Calculated properties

band alignment in G0W0 (on r²SCAN's bands) gives a (100) slab of HgInGaS4 (space group I-4, #82) an E_vac − E_VBM at the G0W0 level of 7.90 eV and a depth of the G0W0 conduction band minimum below the vacuum level at the most stable surface of 5.23 eV. band alignment in G0W0 (on r²SCAN's bands) predicts that the (0001) surface of BaPdTeO6 (space group P312) has an E_vac − E_VBM at the G0W0 level of 4.70 eV and a depth of the G0W0 conduction band minimum below the vacuum level at the most stable surface of 1.10 eV. band alignment in G0W0 (on r²SCAN's bands) gives a (001) slab of PbP2O7 (space group P21, #4) an E_vac − E_VBM at the G0W0 level of 11.75 eV and a depth of the G0W0 conduction band minimum below the vacuum level at the most stable surface of 7.05 eV. band alignment in G0W0 (on r²SCAN's bands) predicts that a (010) slab of Hg(NO3)2 (space group Ccce, #68) has an E_vac − E_VBM at the G0W0 level of 9.88 eV and a depth of the G0W0 conduction band minimum below the vacuum level at the most stable surface of 6.04 eV. band alignment in G0W0 (on r²SCAN's bands) gives a (001) slab of YBi2O4Cl (space group P4/mmm, #123) an E_vac − E_VBM at the G0W0 level of 7.90 eV and a depth of the G0W0 conduction band minimum below the vacuum level at the most stable surface of 5.06 eV. band alignment in G0W0 (on r²SCAN's bands) predicts that a (100) slab of AgGaGeS4 (space group I-4, #82) has an E_vac − E_VBM at the G0W0 level of 7.82 eV and a depth of the G0W0 conduction band minimum below the vacuum level at the most stable surface of 4.50 eV. band alignment in G0W0 (on r²SCAN's bands) predicts that a (010) slab of Li2SnPoO6 (space group Pnn2, #34) has an E_vac − E_VBM at the G0W0 level of 9.40 eV and a depth of the G0W0 conduction band minimum below the vacuum level at the most stable surface of 6.18 eV. G0W0 from r²SCAN, with the vacuum from r²SCAN gives the (0001) surface of ScOCl (space group R-3m) an E_vac − E_VBM at the G0W0 level of 9.53 eV and a depth of the G0W0 quasiparticle conduction band edge below the vacuum level of 3.36 eV.